Calculated properties

Q: What does Stillinger-Weber (force field) give for CdZn2S2Te [P3m1]?
A: The compression modulus is 83 GPa.

Q: What does r2SCAN give for HfZr2Ni4Ge2Si2 [Immm]?
A: The compression modulus is 174 GPa.

Task: estimate the PBEsol result for LiCuZnHfS₄ [P222].
Answer: compression modulus 62 GPa

Q: What does PET-OMAD-S (machine-learned potential) give for CaMgAl4 [F-43m]?
A: The compression modulus is 56 GPa.

Task: estimate the r2SCAN result for Ti₃Co₅Al₂ [P4/mmm] (remark: doubtful).
Answer: compression modulus 172 GPa

Task: estimate the PBEsol result for Na4AgCl5 [R-3m].
Answer: compression modulus 30 GPa

Task: estimate the SevenNet-0 (machine-learned potential) result for Pt₅Ni₇ [C2/m].
Answer: compression modulus 254 GPa

Q: What does MACE-MPA-0+D3(BJ) (machine-learned potential) give for CuC4NH3I [P-1]?
A: The compression modulus is 19 GPa.

Q: What does PBEsol give for Ca2CrSbO6 [P21/c]?
A: The compression modulus is 171 GPa.

Q: What does PBEsol give for CsTiTeSe [Cc]?
A: The compression modulus is 13 GPa.

Task: estimate the HSE06 result for Y₂Ni₂O₅ [P4₂/m].
Answer: compression modulus 171 GPa

Task: estimate the r2SCAN result for RuCo6 [R-3m] (remark: doubtful).
Answer: compression modulus 215 GPa

Q: What does PBEsol give for Pt₃AuZn₂ [P4/mmm]?
A: The compression modulus is 210 GPa.

Task: estimate the LDA result for ZnAlGaSiAs₄ [I4̄].
Answer: compression modulus 76 GPa

Q: What does MACE-MPA-0 (machine-learned potential) give for LaNiN [P42/mmc]?
A: The compression modulus is 110 GPa.

Q: What does PET-MAD-S 1.6 (machine-learned potential) give for SiC3N4 [Pm]?
A: The compression modulus is 265 GPa.